Computed values

Q: What does hybrid DFT (HSE06) give for an O vacancy near the interface of SiO2 on the polar faces of 4H-SiC (model 3) (5.2 Å into the amorphous SiO2 from interface 2, the C face, (000-1), of 4H-SiC against SiO2, at a site bonded to 2 Si) (remark: one site in one model; a metastable level; not converged with the cell's size; this method missed its lab check)?
A: The optical transition level for charge +2 → +1 above EV of 4H-SiC is 3.31 eV, the Franck-Condon relaxation energy in charge state +1 after the vertical transition from +2 is 2.19 eV and the configuration coordinate displacement ΔQ for the +2/+1 transition is 4.3 amu^½ Å.